{"compound": "unmodified GaN (10-10) surface", "system": "ordered monolayer of the sulfonic acid C4H10O3S (R-SO3H → RSO3* + H*, R = butyl, H* on a surface anion), coverage 3.04 molecules nm⁻², 1 per surface cell", "method": "BEEF-vdW on rev-vdW-DF2 geometries", "remark": "this kind of calculation missed its lab check; such changes were mostly too negative", "work function shift ΔΦ on coating (vacuum-level step, excluding band bending) [eV]": -0.13}
{"compound": "(0001) face of ruthenium with 25% of its hcp hollows filled by oxygen in a 2×2 superstructure", "system": "C atom (in a molecule with no bond to the surface; bonded to 3 H and C) of intact adsorbed SiMe3(OEt), 0.99 nm⁻² coverage", "method": "PBEsol ΔSCF on r²SCAN+rVV10 geometries", "remark": "not checked against measurements", "core-level C 1s binding-energy shift (relative to C bonded to 3 H and C in gaseous SiMe3(OEt), after adding the adsorbate-free surface's work function) [eV]": -0.95}
{"compound": "Si(NH2)2(OH)-NHSiH3 + H3PO4 reaction in water (Si–N bond breaking, silicon nitride cluster model)", "system": "no further explicit waters, etchant at 1 mol/L, associative path", "method": "r²SCAN-D4/SMD//B3LYP-D4", "remark": "this method missed its lab check", "TS4 Gibbs energy ΔG referenced to the separate reactants at 25 °C (Si–N bond rupture) [kJ/mol]": -38.1, "Gibbs free energy of the product complex relative to the separated reactants at 25 °C [kJ/mol]": -76.7}
{"compound": "amorphous gallium zinc oxide with an atomic Ga:Zn ratio of 5:1", "system": "13 non-hydroxyl O atoms (those within 4 Å of the defect) at interstitial H (charge -1; as a hydroxyl; nearest metals Ga at 2.4 Å, Ga at 2.5 Å, Ga at 2.6 Å, Ga at 2.6 Å and Ga at 2.9 Å)", "method": "r²SCAN", "remark": "not checked against measurements; a learned potential made the glass; metals trap two of the electrons; includes a lasting rearrangement of the glass; without the cell's charged background, about 0.2 eV higher per unit of positive charge", "initial-state contribution to the mean oxygen 1s binding-energy shift from the same atoms in the absence of the defect [eV]": 0.07}
{"compound": "WN", "space_group": "Pm-3m", "system": "dissolved Nb, rich limits set by the pure elements or spontaneous vacancies, ignoring other compounds", "method": "PBEsol on r²SCAN geometries", "remark": "not checked against measurements; this route is in doubt", "equilibrium interstitial diffusion activation energy Q in the W-rich limit, measured from its lowest-energy site [eV]": 7.04, "equilibrium interstitial diffusion activation energy Q in the N-rich limit, measured from its lowest-energy site [eV]": 7.81}
{"compound": "clean wurtzite ZnO(10-10)", "system": "S atom (in C2H5S; bonded to C, and to Zn of the surface; accepting an H bond from O) of reacted EtSH (split into C2H5S (on Zn) and H (on O)), 0.75 nm⁻² coverage", "method": "HSE06 ΔSCF on r²SCAN+rVV10 geometries", "remark": "not checked against measurements; other products may be lower", "S 2p3/2 core-level shift (CLS) referenced to S bonded to H and C in gas-phase C2H5SH [eV]": -2.58}
{"compound": "rutile GeO2", "space_group": "P42/mnm", "system": "As on Ge's site next to F on O's site, charge +1, spin 1/2, about Cs symmetry, nucleus: Ge with 6 O at 1.84 to 1.93 Å, 2.84 Å from the atom with the most spin", "method": "HSE", "remark": "this charge is never the stable one; the isotropic part lacks core polarization", "⁷³Ge hyperfine principal value A1 (ordered by increasing magnitude) [MHz]": -14.4, "⁷³Ge principal hyperfine coupling constant of intermediate magnitude [MHz]": -14.5, "largest-magnitude principal value of the ⁷³Ge hyperfine tensor [MHz]": -14.8}
{"compound": "ferroelectric LiNbO3", "space_group": "R3c", "system": "Cu on Nb's site", "method": "r²SCAN", "remark": "this charge state isn't settled", "nearest-neighbor Cu-O distance (charge state +4) [Å]": 1.78, "off-centre displacement of the Cu atom at charge +4 [Å]": 0.66, "nearest-neighbor Cu-O distance (charge state +1) [Å]": 1.89, "off-centre displacement of the Cu atom at charge +1 [Å]": 0.49}
{"compound": "NH-decorated O vacancy near the interface of orthorhombic Hf0.5Zr0.5O2(100) on an amorphous Al2O3 layer", "system": "at a depth of 0.0 Å in amorphous Al2O3 from interface 1", "method": "HISS", "remark": "one site in one model; a metastable level in HSE06; the passivant doesn't stay bonded at the defect; the same calculation in HSE06 missed its lab check", "(+2/+1) charge transition level above the VBM of orthorhombic Hf0.5Zr0.5O2 [eV]": 2.54, "(+1/0) charge transition level above the VBM of orthorhombic Hf0.5Zr0.5O2 [eV]": 2.53}
{"compound": "wurtzite Al0.75Sc0.25N doped with O (6.25% of anion sites), charge-compensated by cation vacancies (2.08% of cation sites)", "system": "(0001)-oriented film at 0% epitaxial strain, biaxial, one Al35Sc12N45O3 special quasirandom structure, uniform switching through the hexagonal layered (h-BN-type) phase", "method": "r²SCAN+rVV10", "Ps along c (ΔP/2) [μC/cm2]": 112.7, "anion switching displacement relative to the cations (mean) [Å]": 1.079, "effective charge per anion over the polarisation reversal path [e]": -2.93}
{"compound": "amorphous HfO2 with 6.7 F per nm²", "system": "intact adsorbed Si2H6, coverage 0.84 per nm²", "method": "r²SCAN on r²SCAN+rVV10 geometries", "remark": "one small patch, and a learned potential made the glass; the surface is metastable, as it has a lower form", "ΔE_vac relative to the adsorbate-free surface [eV]": -0.49}
{"compound": "diamond cubic Si", "space_group": "Fd-3m", "system": "vacancy of Si next to interstitial Li, charge +1, spin 1, about C3v symmetry, nucleus: Si with 4 Si at 2.35 to 2.36 Å, 3.69 Å from the atom with the most spin, mean of 6 alike", "method": "HSE", "remark": "the isotropic part lacks core polarization", "²⁹Si principal hyperfine coupling constant (smallest in magnitude) [MHz]": -5.72, "median-magnitude eigenvalue of A(²⁹Si) [MHz]": -5.96, "silicon-29 hyperfine interaction along the principal axis of strongest coupling [MHz]": -12.8}
{"compound": "SiH2Cl2* → SiHCl2* + H* over Si-terminated tetragonal WSi2(112) in the presence of 4.0 N(CH3)2 per nm²", "system": "cell cross-section 1.24 nm^2", "method": "harmonic transition-state theory on rev-vdW-DF2", "remark": "this method missed its lab check on clean surfaces' barriers; the barrier may be too high, as the path starts above the reactants' lowest state", "log10(k1/s⁻¹), forward step, T = 200 °C": 2.3, "log10(k1/s⁻¹), forward step, T = 300 °C": 3.8, "log10(k1/s⁻¹), forward step, T = 400 °C": 4.9, "log10 of the reverse reaction rate per site in s⁻¹ at unit coverages and 300 °C": -0.1, "log10 of the reactive sticking probability at 300 °C, assuming no blocking by the layer": -9.6}
{"compound": "HfSiO4", "space_group": "I41/amd", "system": "Al on Si's site next to Al on Si's site, charge 0, atom: O with 1 O at 1.49 Å, 1 Al at 1.85 Å and 1 Hf at 2.12 Å, 1.9 Å from the defect", "method": "r²SCAN", "O Bader charge q (ground state) [e]": -0.79, "O Bader charge variation ΔQ with respect to the perfect lattice [e]": 0.69}
{"compound": "AlGaSb2", "space_group": "No. 115", "system": "P_i defect, alloy with ordered site occupancies", "method": "DD-RSH-CAM", "nearest-neighbor P-Ga distance (charge state +1) [Å]": 2.28, "nearest-neighbor P-Ga distance (charge state 0) [Å]": 2.35, "nearest-neighbor P-Ga distance (charge state -1) [Å]": 2.32}
{"compound": "gaseous FeH(CO)3", "system": "name: tricarbonylhydridoiron", "method": "B2GP-PLYP-D3(BJ)//ωB97X-D3(BJ)", "remark": "not checked against measurements; this method's vertical and adiabatic electronic energies are in an impossible order, so at least one is poor", "electron affinity (vertical) [eV]": 1.26}
{"compound": "initially bare 4H-SiC(11-20) slab + 14.9 O nm⁻²", "system": "removal of one surface atom as Si(g), 1.07 nm^2 surface supercell", "method": "HSE06//r²SCAN+rVV10", "remark": "not checked against measurements; a lower structure may exist; a rebuilt layer, which a real surface needn't reach; an upper bound", "lowest removal energy found among the sites, with any ligands supplied by the surface [eV]": 7.08}
{"compound": "F2 adsorbate on a bare β-Si3N4(0001) slab", "system": "coverage 0.67 per nm², reacted: split into 2 × F (on Si), 1 F-F bond opened", "method": "HSE06-D3//r²SCAN+rVV10", "remark": "not checked against measurements; its spin isn't that in which it was relaxed; the surface is metastable, as it has a lower form", "reactive adsorption energy relative to the gas-phase molecule (negative = exothermic) [eV]": -8.54}
{"compound": "a free-standing (001) film of 6 cation layers cut from polar orthorhombic (Pca21) HfO2", "system": "polar axis c, 1×2 cell, with 2 × (OH⁻ added on the positive face and H⁺ added on the negative face), doped with 1 Be for Hf and 1 O vacancy per 52 Å² cell, dopants in the outermost cation layer at the polarization's negative face", "method": "PBEsol on r²SCAN+rVV10 geometries", "remark": "the same calculation in r2SCAN+rVV10 missed its lab check; includes a lasting rearrangement of the host; includes a rearrangement of a face with the dopants in the middle", "segregation energy of Be from the film's middle, negative if favorable [eV per Be]": -1.220}
{"compound": "AlCl3I* dissociating to AlCl2I* + Cl* on Al/Cu-terminated η2-CuAl(001) (b < c < a)", "method": "rev-vdW-DF2", "stretched Al-Cl bond length in the TS geometry (bond breaking) [Å]": 2.88, "imaginary frequency of the transition state (magnitude, rigid slab) [cm-1]": 35, "net charge on the adsorbate at the saddle point (Bader partitioning) [e]": -1.25, "ZPE(TS) − ZPE(reactant state) [eV]": 0.00}
{"compound": "nickel (Ni)", "space_group": "No. 225", "system": "unsupported (111) film with a thickness of 0.2 nm, made, 1-atomic-layer slab, [10-1] transport direction, 300 K", "method": "RPBE on rescaled PBEsol geometries", "remark": "not checked against measurements", "Sharvin conductance per unit width [G₀/nm]": 7.14, "area-normalized ballistic conductance [×10¹⁵ S/m²]": 2.70, "ballistic conductance per area normalized to the bulk value": 1.55, "σ/σ_bulk (same constant τ)": 2.09, "relative contribution of the majority spin channel to the total ballistic conductance [%]": 24}
{"compound": "5-layer stack of H-MoTe2 in AbA BcB CaC BcB CaC stacking", "system": "bottom-up stacking notation, uppercase anions", "method": "DFT-LDA", "remark": "not checked against measurements", "difference in mean electrostatic potential at the atomic sites (layer 2 minus layer 1, counted from the bottom) [mV]": -54.9, "difference in mean electrostatic potential at the atomic sites (layer 3 minus layer 2, counted from the bottom) [mV]": -63.6, "difference in mean electrostatic potential at the atomic sites (layer 4 minus layer 3, counted from the bottom) [mV]": 58.9, "difference in mean electrostatic potential at the atomic sites (layer 5 minus layer 4, counted from the bottom) [mV]": -75.5}
{"compound": "h-boron nitride", "system": "nearest-neighbor H_i–C_N pair, at the measured lattice, charge -1, spin 1/2, about C3v symmetry, nucleus: B with 3 N at 1.45 Å, 3.32 Å from the atom with the most spin, mean of 3 alike", "method": "DD-PBE0 on HSE06 geometries", "remark": "this charge is never the stable one", "isotropic ¹¹B hyperfine coupling constant [MHz]": 2.17, "dipolar hyperfine coupling T of ¹¹B (A∥ = a_iso + 2T) [MHz]": 1.48, "CQ(¹¹B) [MHz]": 3.65, "Voronoi spin population of the atom [electrons]": 0.021}
{"compound": "zinc-blende SiGe", "space_group": "F-43m", "system": "Ta on Si's site, an ordered alloy, charge 0, spin 1/2, about D2d symmetry, nucleus: Ge with 3 Si at 2.39 to 2.40 Å and 1 Ta at 2.53 Å, 2.53 Å from the atom with the most spin, mean of 4 alike", "method": "HSE", "remark": "the isotropic part lacks core polarization", "⁷³Ge hyperfine principal value A1 (ordered by increasing magnitude) [MHz]": 13.7, "⁷³Ge principal hyperfine coupling constant of intermediate magnitude [MHz]": 14.2, "largest-magnitude principal value of the ⁷³Ge hyperfine tensor [MHz]": 15.8}
{"compound": "AlGa3P4", "space_group": "No. 215", "system": "Cu_Al defect, alloy with ordered site occupancies", "method": "r²SCAN", "remark": "the spin is unsure", "N_unpaired (q = +1)": 3, "N_unpaired (q = -1)": 1, "N_unpaired (q = -2)": 0.0, "on-site magnetic moment of Cu in the +1 charge state, integrated over the PAW sphere [Bohr magnetons]": 0.48}
{"compound": "gaseous Si(iBu)F2", "system": "name: difluoro(isobutyl)silicon", "method": "G0W0@ωB97X-D3(BJ)//ωB97X-D3(BJ)", "remark": "not checked against measurements", "EB of occupied level 13 (numbered from the HOMO, degenerate levels grouped) [eV]": 16.1, "EB of occupied level 14 (numbered from the HOMO, degenerate levels grouped) [eV]": 16.2, "EB of occupied level 15 (numbered from the HOMO, degenerate levels grouped) [eV]": 16.6, "EB of occupied level 16 (numbered from the HOMO, degenerate levels grouped) [eV]": 17.1, "EB of occupied level 17 (numbered from the HOMO, degenerate levels grouped) [eV]": 17.3, "EB of occupied level 18 (numbered from the HOMO, degenerate levels grouped) [eV]": 18.6}
{"compound": "a-SiC:H with 42 at.% H (modeled as Si40C44H60)", "system": "reaction Si-Si + CH3OH → Si-OCH3 + H-Si of one molecule with one Si-Si bond, site picked for a low transition state and a low product: 2.4 Å bond, attacked Si coordinated by 3 C and 1 Si, leaving Si coordinated by 3 C and 1 Si at 96°, 101°, 118° to the bond", "method": "PBE0-D3(BJ) on r²SCAN+rVV10 geometries", "remark": "the same calculation in r2SCAN+rVV10 missed its lab check on reaction energies; the glass is a bond-switching model", "reaction energy ΔE referenced to the isolated molecule and the bare glass, negative if favorable [eV]": -0.43}
{"compound": "amorphous InGaZnO_x (In/Ga/Zn molar ratio 3/1/2)", "system": "H atom (neighbours In at 1.79 Å (which has 4 O), Zn at 2.12 Å (4 O); nearest O at 2.37 and 2.58 Å) at an O vacancy with one H 2.7 Å away (charge 0; as H on metal; the missing O was bonded to 1 In, 1 Ga and 2 Zn; the metals nearest to the vacant site are Ga at 1.7 Å, In at 2.0 Å, Zn at 2.8 Å, Zn at 3.0 Å and Zn at 3.0 Å)", "method": "LAK on r²SCAN geometries", "remark": "a learned potential made the glass; it may ionize in a larger cell; this form is never the stable one in HSE06", "site-projected s spin magnetisation (PAW sphere) [electrons]": 0.026}
{"compound": "an extra V atom in amorphous Ru72B28", "system": "relaxed from the largest voids, mean over sites", "method": "r²SCAN", "remark": "a learned potential made the glass", "V Bader charge in the transition state for the lowest-barrier migration hop [e]": 1.17, "volume of the Bader basin of V at the easiest hop's saddle [Å³]": 9.0, "V magnetic moment at the saddle point of the easiest hop [Bohr magnetons]": 0, "nearest-neighbor distance of V at the saddle point of the lowest-barrier hop [Å]": 2.24}
{"compound": "cubic yttrium oxide", "space_group": "No. 206", "system": "F_O defect, net magnetization 1 μB (q = 0), 0 μB (q = -1), metastable geometry for q = -1", "method": "DD-r²SCAN", "remark": "a lower electronic state was found; such values missed their lab check", "vertical electron photoionization energy of the defect in charge state -1 [eV]": 1.39}
{"compound": "amorphous indium gallium oxide with an atomic In:Ga ratio of 1:5", "system": "O atom (bonded to 1 In and 2 Ga; 2.31 Å from the defect) at an O vacancy holding two H (charge 0; as two H on metals; the missing O was bonded to 1 In and 2 Ga; nearest metals Ga at 2.0 Å, In at 2.0 Å, Ga at 2.4 Å, Ga at 3.0 Å and Ga at 3.2 Å)", "method": "r²SCAN", "remark": "such values missed their lab check; a learned potential made the glass", "¹⁷O quadrupole coupling constant (C_Q) [MHz]": 5.17, "ηQ": 0.20}
{"compound": "substrate-free film of 6 cation layers cut parallel to (0001) from a wurtzite-type AlN crystal (P63mc)", "system": "2×2 cell, with 1 × (F⁻ added on the positive face and H⁺ added on the negative face) per 33 Å² cell, faces named by its polarization as cut", "method": "r²SCAN on r²SCAN+rVV10 geometries", "remark": "not checked against measurements; the film left that phase as it relaxed, and what it became depends on the search; sensitive to the arrangement of H", "vacuum level difference between the polar faces (positive minus negative) [eV]": 3.85}